crystal; functional; remark; energy of the septet relative to the singlet [kJ/mol]
gaseous [CoI2]2; ωB97M(2)//PBE0-D3(BJ); a ground state's spin is unsure; 4.8